Computed values

- the gas-phase ligand exchange Ru(C2H5)Cp(CO)2 + Si2H6 → RuHCp(CO)2 + CH3CH2SiH2SiH3: ωB97M-V//ωB97X-D3(BJ) (remark: not checked against measurements) enthalpy of reaction at 298 K -63.2 kJ mol⁻¹, Gibbs free energy of reaction at 100 °C and 1 bar -72.6 kJ mol⁻¹, Gibbs free energy of reaction at 200 °C and 1 bar -74.9 kJ mol⁻¹, Gibbs free energy of reaction at 300 °C and 1 bar -77.1 kJ mol⁻¹, Gibbs free energy of reaction at 400 °C and 1 bar -79.3 kJ mol⁻¹
- H adsorbed on free-standing single-layer MoSi2N4: DFT-HSE06 (remark: such values missed their lab check) transition level ε(+1/−1) measured from the VBM 1.40 eV, transition level ε(+1/−1) measured down from the CBM 0.88 eV, absolute (+1/-1) transition level (vacuum level = 0) -4.40 eV